[LAK on r2SCAN geometries] amorphous Ga-Zn oxide (Ga:Zn = 1:1), Zn atom (bonded to 5 O; 2.99 Å from the defect) at an O vacancy (charge +2; the missing O was bonded to 2 Ga and 2 Zn; nearest metals Ga at 2.5 Å, Zn at 2.6 Å, Zn at 3.0 Å, Ga at 3.1 Å and Zn at 3.1 Å) (remark: such values missed their lab check; a learned potential made the glass): C_Q(⁶⁷Zn) = -15.0 MHz
[ωB97M-V//ωB97X-D3(BJ)] the gas-phase dissociation GaF2Cl⁻ → GaFCl + F⁻ (remark: not checked against measurements): energy change on dissociation at 0 K = 3.64 eV
[ωB97M(2)//PBE0-D3(BJ)] the gas-phase reaction Al(CH3CH(CH2)CH3)2(dmap) → Al(CH3CH(CH2)CH3)2 + dmap, dmap: 1-dimethylamino-2-propoxide (remark: not checked against measurements): reaction enthalpy at 298 K = 584.6 kJ/mol
[PBEsol ΔSCF on r2SCAN+rVV10 geometries] hydroxylated monoclinic ZrO2(-111), with 4.5 bridging OH per nm², surface Zr atom (bonded to 7 O; 1.6 Å below the adsorbate-free surface's top heavy atom) beside reacted H2S (split into SH (on Zr) and H (on O)), coverage 0.75 per nm² (remark: its lab check passed, but had no case like this; other products may be lower; less sure for a transition metal in a compound): Zr 3d5/2 BE shift from the substrate signal = -0.19 eV
[PBEsol] Mo-doped monoclinic ZrO2 (P21/c) with 6.25% of cation sites doped and charge-compensating cation vacancies on 3.12% of cation sites, stress-free, one quasi-random Zr29Mo2O64 cell (remark: not checked against measurements): energy relative to the polar orthorhombic Pca2_1 phase = -50.8 meV per formula unit
[ωB97M-V//ωB97X-D3(BJ)] gas-phase dissociation SiF3(OSiMe3) → SiF2(OSiMe3) + F (remark: not checked against measurements): bond strength (BDE, 0 K) = 7.09 eV
[r2SCAN] random zinc-blende CdTe0.667Se0.333 alloy: mean q_Bader(Cd) = 0.69 e, mean q_Bader(Te) = -0.62 e, mean q_Bader(Se) = -0.82 e
[HSE06] diamond cubic Si, C_i–O_i pair, charge +1, spin 1/2, about Cs symmetry, nucleus: Si with 4 Si at 2.32 to 2.36 Å, 3.42 Å from the atom with the most spin, mean of 2 alike (remark: sensitive to the k-mesh): integrated spin magnetization in the atom's Voronoi volume = 0.039 electrons, s-orbital spin population in the atom's PAW sphere = 0.003 electrons, p-orbital spin population in the atom's PAW sphere = 0.016 electrons, d-orbital spin population in the atom's PAW sphere = 0.001 electrons
[ωB97X-D3(BJ)] gaseous AsF2Cl, name: chlorodifluoroarsine: centre-to-ligand As–F distance = 1.723 angstrom, As–Cl distance = 2.148 angstrom, smallest Cl–As–F bond angle = 97 deg, largest Cl–As–F bond angle = 98 deg, F-As-F bond angle = 95 deg
[RPBE//rev-vdW-DF2] Al(Me-amd)(CH3) adsorbed on Cu(111), Me-amd: N,N'-dimethylacetamidinate (remark: the same calculation in rev-vdW-DF2 missed its lab check): ΔE_form (ref. Al(s), CH4(g), NH3(g), H2(g)) = 4.94 eV
[r2SCAN with semicore states] amorphous indium zinc oxide with an atomic In:Zn ratio of 1:5, O atom (bonded to 4 Zn at 1.93 to 2.04 Å), defect-free, quenched sample 1 (remark: such values missed their lab check; a learned potential made the glass): nuclear quadrupole coupling constant C_Q of ¹⁷O = 3.00 MHz
[PBE0-D3(BJ)/SMD//B3LYP-D4] H3PO4-induced splitting of Si(OSiH3)3-OH (SiO2 model cluster) at its Si–O bond under aqueous conditions, 3 further explicit waters, etchant at 1 mol/L, associative path (remark: this method missed its lab check; the change with temperature is unreliable): log10 of the Eyring rate constant per bond (s⁻¹) at 80 °C and 1 M etchant = 1.4, log10 of the Eyring rate constant per bond (s⁻¹) at 160 °C and 1 M etchant = 1.3